At the r²SCAN level, AgAl2LiS4 (I-4, No. 82) shows a formation energy of -1.2 eV per atom. According to r²SCAN, AgMg2InTe4 (P-42m) has a density of 4.78 g/cm³ and a cohesive energy of 2.92 eV/atom.